With HSE06 on r2SCAN+rVV10 geometries, we obtain for HfS2 (P-3m1) with V on 11.1% of the Hf sites (1.7×10²¹ cm⁻³) (bulk layered crystal, periodic array of neutral dopants, at the undoped r2SCAN+rVV10 lattice, no spin-orbit coupling) (remark: not checked against measurements) a mean energy of the majority-spin V d level in the conduction band relative to the VBM of 2.76 eV, a low-energy edge of the majority-spin vanadium d level in the conduction band, referenced to the valence band top of 2.59 eV, a majority-spin V d band top in the conduction band, referenced to the valence band maximum of 2.92 eV, a percent occupancy of the majority-spin V d resonant level in the conduction band of 0.0 % and a localisation on the V atom of the majority-spin V d band in the conduction band of 41 %.